First-principles data

Q: What does r²SCAN give for a neutral Al-on-P antisite (Al_P) in Al2 P2 Sr1 (P6₃/mmc) (calculated in a cell of 40 atoms) (remark: doubtful: the moment doesn't fit the electron count, so bands are partly filled on this k-mesh)?
A: The net spin magnetic moment per cell is 1.783 μ_B and the largest local magnetic moment (spin contribution) is 0.162 μ_B.

Task: estimate the r²SCAN result for a Fe-for-B substitution (Fe_B) in chalcopyrite CuBSe₂ (1/10 substitution).
Answer: lattice constant a 5.303 angstrom, lattice constant c 9.857 angstrom, average nearest-neighbor distance at the 4-coordinate dopant site 2.357 angstrom and volume change per atom 2.524 %

Task: estimate the PBEsol result for a Mo-for-Cr substitution (Mo_Cr) (site 2 of 2) in C2 Cr3 (Cmcm) (1/18 substitution).
Answer: energy of substitution 0.4 eV

Task: estimate the r²SCAN result for Co3 Cu4(110) surface (Imm2) (10.1 Å thick film).
Answer: workfunction 4.8 eV

Q: What does r²SCAN give for a neutral Zn-on-Ni antisite (site 3 of 5) in NbNi14Zn (P4/mmm) (32-atom cell)?
A: The density of states N(E) averaged over approximately E_F ± 0.4 eV is 0.921 states/eV per atom, the spin polarisation in the vicinity of the Fermi level is -63.73 %, the net spin magnetic moment per cell is 12.11 μ_B and the largest local magnetic moment (spin contribution) is 0.929 μ_B.

Q: What does MEAM (force field) give for Fe5 Mn2(100) surface (P1̄) (8.7 Å thick film)?
A: The γ_surf is 2.3 J m-2.

Q: What does r2SCAN+D3(BJ) give for HfTiSnSe5S (Cm)?
A: The enthalpy of formation is -1.1 eV per atom.

Task: estimate the r²SCAN result for F1 H1 Mg4 N2 (Imma) (remark: doubtful).
Answer: hole effective mass (harmonic mean over directions) 0.995 m0

Task: estimate the HSE06 result for the (11-20) surface of Rb3HCl2 (P-3m1) (9.0 Å film).
Answer: γ_surf 0.2 J m-2

Task: estimate the HSE06 result for the neutral Co vacancy (V_Co) in Au1 Co1 In3 (P3m1) (calculated in a cell of 30 atoms) (remark: doubtful: the average over energy may be far from the value at the Fermi level itself, and can even change the other way).
Answer: density of states N(E) averaged over approximately E_F ± 0.4 eV 0.291 states/eV per atom

Task: estimate the MACE-MPA-0 (machine-learned potential) result for an O-for-N substitution (O_N) (site 8 of 8) in ordered In₀.₅Ga₀.₅N (Cm) (1/16 substitution).
Answer: energy of substitution -2.2 eV

Q: What does r²SCAN give for Cu2ZnO4 (Fd-3m)?
A: The lattice constant a is 8.282 angstrom, the ρ is 5.997 g/cm³, the avg. NN distance r_NN is 1.960 angstrom and the mean Zn–neighbor distance (4 nearest neighbors) is 1.951 angstrom.

Task: estimate the r²SCAN result for a neutral As-on-Al antisite (site 2 of 5) in Ga2Al5P5As2 (Cm) (28-atom cell).
Answer: theoretical largest energy gap near the Fermi level 0.501 eV and theoretical E_LUMO − E_HOMO 0.382 eV

Task: estimate the HSE06 result for the (10-10) surface of WPt5 (R32) (5.5 Å film).
Answer: density of states N(E) averaged over approximately E_F ± 0.2 eV 0.534 states/eV per atom

Q: What does HSE06 give for a P-for-S substitution (P_S) (next to 4 Cd) in ordered Cd₀.₅Zn₀.₅S (Pmm2) (1/12 substitution)?
A: The theoretical largest energy gap near the Fermi level is 1.488 eV and the theoretical E_LUMO − E_HOMO is 0.000 eV.

Q: What does r²SCAN give for Ca4 N1 Pd2(100) surface (I4/mmm) (9.3 Å thick film) (remark: doubtful: the k-mesh, or the interpolation on it, may be too coarse)?
A: The density of states N(E) averaged over approximately E_F ± 0.2 eV is 0.353 states/eV per atom.

Q: What does LDA give for the (010) surface of Ba2CaNbO6 (C2/m) (11.9 Å film)?
A: The density of states N(E) averaged over approximately E_F ± 0.2 eV is 0.925 states/eV per atom.

Q: What does SOGGA give for a Pd-for-Rh substitution (Pd_Rh) (next to 12 Rh) in Rh7 Y1 (Fm3̄m) (1/28 substitution)?
A: The density of states N(E) averaged over approximately E_F ± 0.4 eV is 1.004 states/eV per atom.

Task: estimate the HSE06 result for As2 Ca1 Co1 Ru1(100) surface (I4̄m2) (7.9 Å thick film) (remark: doubtful: it includes the strain energy of another functional's geometry).
Answer: γ_surf 1.4 J m-2

Task: estimate the evGW0@PBEsol result for a Sn-for-Ge substitution (Sn_Ge) (next to 2 Ge and 2 Si) in ordered Si₀.₅Ge₀.₅ (P4̄m2) (1/32 substitution).
Answer: theoretical largest energy gap near the Fermi level 0.593 eV and theoretical E_LUMO − E_HOMO 0.593 eV
Experimentally, Si0.5Ge0.5 (alloy, amorphous) has an optical gap of 1.43 eV (film, hydrogenated a-Si,Ge:H, about 50 at.% Ge, magnetron sputtered, Tauc plot).

Q: What does PBEsol give for Fe3 Ni4 Pd1 (Pmma)?
A: The density of states N(E) averaged over approximately E_F ± 0.4 eV is 0.833 states/eV per atom, the spin polarisation in the vicinity of the Fermi level is -48.87 % and the largest local magnetic moment (spin contribution) is 2.826 μ_B.

Task: estimate the PBEsol+DMFT result for Ni2 Se1 Te2 (P1̄).
Answer: largest paramagnetic-state d-shell local moment at long times 0.072 μ_B, largest instantaneous d-shell magnetic moment 1.029 μ_B and mass enhancement factor 1.215

Q: What does EAM (force field) give for Ag4 Al3(112̄0) surface (R3m) (4.4 Å thick film)?
A: The γ_surf is 1.1 J m-2.

Task: estimate the HSE06 result for a neutral B-on-P antisite (B_P) in B2 N1 P1 (P4̄m2) (relative to the pure elements, supercell of 64 atoms).
Answer: formation energy E_f 1.2 eV